Computed values

reaction SiH2SiH2* → 2 SiH2* on Si-terminated C54-TiSi2(111) by RPBE//rev-vdW-DF2 (remark: not checked against measurements) => surface reaction energy ΔE, each adsorbate in its own cell -0.15 eV
silicon (Fd$\bar{3}$m), decohesion between adjacent (210) planes, fracture between adjacent planes of atoms initially 0.61 Å apart by r2SCAN+rVV10 on r2SCAN geometries (remark: not checked against measurements) => ideal work of separation to form two surfaces relaxed with (1×1) periodicity 3.67 J m⁻², rigid W$_{sep}$ (both faces together, unrelaxed) 4.76 J m⁻², critical stress σ$_{c}$ for rigid cleavage, estimated at the r²SCAN peak-stress opening 31.0 GPa
gas-phase protolysis Si(CH3)3(N(CH3)2) + CH3OH → Si(CH3)2(N(CH3)2)(OCH3) + CH4 by ωB97X-D3(BJ) => new Si–O bond length in the first product 1.66 angstrom, Mayer bond order between the newly bonded Si and O atoms in the first product 1.13, partial atomic charge (Hirshfeld) on Si in product 1 0.45 e, d(H–C) of the new bond in the second product 1.10 angstrom, MBO(H–C) for the new bond in the second product 1.00
Al_Hf substitution in the TiN(001)/amorphous HfO$_{2}$/TiN(001) sandwich containing 5.2 extra O per nm², 3.1 Å from the electrode's outer plane at interface 1, in the amorphous HfO2, at a site bonded to 1 N + 7 O, 8.6×10¹³ per cm² by r²SCAN (remark: one site in one model; the defect moves or rebonds away from this site) => electrons donated by the defect to the electrode (Bader) -0.27, nearest-neighbor distance of the Al atom, to O 1.76 angstrom, Bader charge on Al 2.60 e
polar orthorhombic (Pca21) HfO2 with Al on 3.12% of the cation sites and F on 1.56% of the anion sites, stress-free, one quasi-random Hf31AlO63F cell by r2SCAN+rVV10 => mean net Bader charge of Al 2.61 e, mean net Bader charge of Hf 2.73 e, mean net Bader charge of O -1.37 e, mean net Bader charge of F -0.87 e
NiCl$_{2}$ + CH$_{3}$OH → Ni(CH$_{3}$O)Cl + HCl (gas-phase protonolysis) by PW6B95-D3(BJ)//ωB97X-D3(BJ) (remark: the same calculation in ωB97M-V missed its lab check on transition metals' reaction enthalpies) => enthalpy of reaction at 298 K 52.3 kJ mol⁻¹
gas-phase reaction Ru(tmm)(CO)2 + Si(NH2)(OSiH3)3 → RuH(NHSi(OSiH3)3)(tmm)(CO)2, second reactant: a molecular model of an amino group on oxide; surface modeled: silicon oxynitride; tmm: trimethylenemethane by PW6B95-D3(BJ)//ωB97X-D3(BJ) (remark: not checked against measurements; the pair has a much lower bound form, so the molecule may stay on the site instead; a species has a lower, rearranged form; a species is a high-lying triplet, not what would really form) => enthalpy of reaction at 298 K 149.1 kJ mol⁻¹
reaction Ru(tmm)(CO)3(g) + 1/4 chd(g) → Ru(s) + 2/3 C6H6(g) + CH3CCH(g) + 3/2 CO2(g), chd: 1,3-cyclohexadiene, tmm: trimethylenemethane by ωB97M-V with measured sublimation enthalpies (remark: this method missed its lab check) => 298 K reaction enthalpy -0.37 eV
4H-SiC (P63mc), interstitial C next to interstitial H, 4H polytype, charge +1, Cs symmetry, local vibrational mode: the 2nd highest of 6, mainly a stretch of C-C by HSE06 at r2SCAN's lattice => harmonic wavenumber ν̃ 1589 cm^-1
amorphous GaZnO_x (Ga/Zn = 1/1), O atom (neighbours Ga at 1.83 Å (which has 4 O), Zn at 1.93 Å (4 O), Zn at 1.97 Å (5 O)), melt-quench model no. 1, without defects by r²SCAN (remark: not checked against measurements; a learned potential made the glass) => initial-state O 1s binding energy relative to the average for oxygen in the defect-free film -0.31 eV
free-standing (111) slab of polar orthorhombic (Pca21) HfO$_{2}$ with 8 cation layers, polar axis along c, 4 H$_{2}$O adsorbed on each surface per 45 Å² cell by one-shot HSE06 on r2SCAN+rVV10 orbitals and geometries (remark: not checked against measurements) => bulk energy of the parent phase with respect to monoclinic P21/c bulk 71.9 meV per cation
M-phase (P21/c) ZrO$_{2}$ (110) film with 8 layers of metal ions and vacuum on both sides, ε$_{xx}$ = ε$_{yy}$ = -3%, clean slab by r2SCAN+rVV10 (remark: the same calculation in HSE06 missed its lab check; the k-mesh can miss a band edge) => bulk-referenced ionization potential (average of the two surfaces) 6.31 eV
InGaZnO4 (P2/m), Re on Ga's site, with its cations ordered, in its lowest form at each charge by r²SCAN (remark: not checked against measurements) => (3+/2+) CTL above the VBM 0.43 eV, dε(+3/+2)/dP, referenced to the VBM -31 meV/GPa, shift per unit pressure of the (+3/+2) trap depth measured from the conduction band edge, E$_{C}$ − E$_{T}$ 51 meV/GPa
Y- and Mo-codoped o-ZrO$_{2}$ (Pca2₁), Y at 12.5% and Mo at 6.25% of the cation sublattice, fully relaxed (zero stress), one Zr$_{26}$Y$_{4}$Mo$_{2}$O$_{64}$ SQS realization, single ferroelectric domain, Voigt axes 1 ∥ long lattice vector and 3 ∥ P counted from fluorite by PBEsol (remark: not checked against measurements; uncertain, as one strain is very soft) => piezoelectric charge coefficient (d33) -3.2 pm/V, piezoelectric charge coefficient (d31) -4.6 pm/V, piezoelectric charge coefficient (d32) -3.1 pm/V, piezoelectric charge coefficient (d15) -4.6 pm/V, piezoelectric charge coefficient (d24) 10.3 pm/V
Ga$_{2}$O$_{3}$ with an amorphous structure, Ga atom (neighbours O at 1.89, 1.94, 1.95 and 2.05 Å; H at 1.62 Å; nearest metal Ga at 2.73 Å; 1.62 Å from the defect) at interstitial H (charge -1; as H on metal; nearest metals Ga at 1.6 Å, Ga at 2.0 Å, Ga at 2.7 Å, Ga at 2.8 Å and Ga at 3.2 Å) by LAK on r2SCAN geometries (remark: such values missed their lab check; a learned potential made the glass; usually not the lowest form at this charge) => ⁷¹Ga quadrupolar coupling constant C_Q -23.9 MHz, quadrupole asymmetry parameter η 0.14
random fcc Ir$_{0.25}$Rh$_{0.75}$ alloy with an intrinsic stacking fault on (111), no solute redistribution by r²SCAN (remark: rough) => expansion perpendicular to the fault plane -0.01 angstrom
wurtzite AlN with Gd on 8.33% of the cation sites, stress-free, one quasi-random Al44Gd4N48 cell, single domain by HSE06 (remark: not checked against measurements) => 33 component of the piezoelectric stress tensor e 1.64 C/m2, 31 component of the piezoelectric stress tensor e -0.64 C/m2, 15 component of the piezoelectric stress tensor e -0.34 C/m2, e31,f piezoelectric coefficient of a substrate-clamped film -1.21 C/m2
aluminum (Fm$\bar{3}$m), N interstitial at the 60° 1/2⟨110⟩ dislocation, slip vector 1/2⟨110⟩ on (111), line sense along ⟨110⟩, one defect per 8.5 Å of dislocation length by RPBE on PBEsol geometries (remark: the same calculation in r2SCAN missed its lab check) => dislocation binding energy E$_{b}$ (E$_{b}$ > 0 means attraction) 0.29 eV
disilicon dinitride oxide (Cmc2$_{1}$), diffusion of interstitial ruthenium, path: the lowest for long-range travel along one line, charge +1 by PBEsol (remark: a rival form or path lies close; the supercell may bias an open shell's anisotropy; not checked against measurements) => ∂E$_{m}$/∂ε$_{biax}$ in the (001) plane, tensile strain positive -112 meV/%, strain derivative of the migration barrier for uniaxial stress along [100] (tensile strain positive) -7 meV/%
low quartz (silica), $\mathrm{v_{Si}}$-$\mathrm{H_{i}}$ associate, charge 0, spin 1/2, about C1 symmetry, nucleus: O with 2 Si at 1.69 to 1.70 Å, part of the defect, 2.9 Å from the atom with the most spin by r2SCAN on HSE06 geometries (remark: in a test radical the isotropic part was over 25% off the all-electron value) => ¹⁷O isotropic hyperfine coupling constant 0.87 MHz, ¹⁷O dipolar hyperfine coupling T (A∥ = a$_{iso}$ + 2T) -0.31 MHz
(111) SrF$_{2}$, reaction Sr* + F* + CH3OH(g) → Sr(OCH3)* + HF(g) at a top Sr atom (originally bonded to 7 F), 1.29 nm² supercell by RPBE//r2SCAN+rVV10 (remark: not checked against measurements) => ΔE of ligand uptake 1.00 eV
Al$_{3}$Hf (I4/mmm), $\mathrm{O_{i}}$ defect, Al3Ti-type structure by PBEsol + defect scattering theory (remark: not checked against measurements; another form has nearly the same energy) => average residual resistivity per at.% over crystal directions, dilute limit 21.9 μΩ cm per at.%
bare Mo(110), reaction SiMe3* → SiMe2* + Me* (further dissociation; following SiMe3(NMe2) → SiMe3* + NMe2*; the grafted Si is bonded to three Mo of the surface), 1.12 nm² cell by r2SCAN+rVV10 => ΔZPE‡ -0.05 eV, difference in zero-point energy between products and reactants (products minus reactants) -0.06 eV
free-standing (011) slab of polar orthorhombic (Pca21) Hf$_{0.5}$Zr$_{0.5}$O$_{2}$ with 12 cation layers, polar c axis, alternating Hf/Zr layers, bare surfaces named for the polarization before relaxation by one-shot HSE06 on r2SCAN+rVV10 orbitals and geometries (remark: not checked against measurements; the film left that phase as it relaxed, and what it became depends on the search) => slab energy in excess of the bulk crystal divided by the total area of both surfaces 1.335 J m⁻², excess energy over the monoclinic bulk crystal (space group P21/c) 326.3 meV per cation